First-principles data

| Crystal | Symmetry | System | Method | Remark | Result |
|---|---|---|---|---|---|
| bare Mo(110) | - | Hf atom (bonded to 2 H and 8 C, and to 3 Mo of the surface) of intact adsorbed HfCp2Me2, coverage 0.89 per nm² | RPBE ΔSCF on r2SCAN+rVV10 geometries | its lab check passed, but had no case like this; partly dissociated, with a bond stretched by over 18%; its calibration, in a metal, may not carry over; at best metastable, as a reacted form is lower; less sure for a transition metal in a compound | core-level Hf 4f7/2 binding energy (from the Fermi level, calibrated to one measured line) 15.17 eV |
| bare W(110) | - | reaction [C5H4N]* + HfI4 → I* + [C5H4N]HfI3* at a full inhibitor layer of pyridine (bound by pyridine → C5H4N* + ½ H2; 4.7 per nm²), less one molecule per cell,, 1.48 nm² cell | r2SCAN+rVV10 | not checked against measurements; from a constrained structure, not a true saddle; the top may be a constrained point on the way into the layer | transition-state energy (relative to the separated reactants) -0.36 eV |
| GdScO3 crystallized in a perovskite lattice | - | (001) film at +3% biaxial strain, space group Cc, pseudocubic axes a ≤ b | PBEsol | not checked against measurements | mean polar displacement of Sc along a 0.147 Å; mean polar displacement of Sc along b 0.147 Å; mean polar displacement of Sc along c 0.122 Å; ionic polarization from formal charges 64.6 μC/cm² |
| β-trisilicon tetranitride | P6_3/m, #176 | silicon-site vacancy, total spin moment of 0 μB in the -2 charge state and 1 μB in the -3 charge state | HSE06 | - | mass-weighted displacement ΔQ between the charge states (-2/-3) 4.00 amu^½ Å; largest displacement of an atom between the charge states (-2/-3) 0.89 Å |